Y₄As₃N in Pm3̄m
functional: DFT-PBEsol
remark: doubtful: the cell and its end members may not have kept one structure
YN–YAs mixing energy (Fm3̄m endmembers as reference): 296.9 meV/atom